Calculated properties

compound; symmetry; case; theory; result
AlPb2PS6; Fm-3m; -; DFT-PBE; mean density of states in a window of roughly ±0.2 eV centred on EF 0.576 states/eV per atom
Hf2MnNi; P4/mmm; -; rSCAN; "mean density of states in a window of roughly ±0.2 eV centred on EF 0.594 states/eV per atom; average vF 4.061 10⁵ m/s"
AuCuSnBi; P3m1; -; DFT-PBE; mean density of states in a window of roughly ±0.2 eV centred on EF 0.452 states/eV per atom
Co2OSeI2; Pmm2; -; DFT (LDA); "mean density of states in a window of roughly ±0.2 eV centred on EF 0.994 states/eV per atom; spin polarization P close to the Fermi level -51.79 %; max. atomic spin moment ms 0.856 μ_B"
LiOsO3; R-3c; -1.5% equibiaxial strain in (0001); RPBE; mean density of states in a window of roughly ±0.2 eV centred on EF 0.554 states/eV per atom
HfCoNiSi2; I-4m2; -; DFT-PBE; "mean density of states in a window of roughly ±0.2 eV centred on EF 0.535 states/eV per atom; spin polarization P close to the Fermi level 7.60 %; max. atomic spin moment ms 0.559 μ_B"
BaNiSnTe4; I-4; -; DFT-PBE; mean density of states in a window of roughly ±0.2 eV centred on EF 0.421 states/eV per atom
BiRuO3; R3c; under uniaxial strain of +0.75% in the [0001] direction; r2SCAN+rVV10; mean density of states in a window of roughly ±0.2 eV centred on EF 0.652 states/eV per atom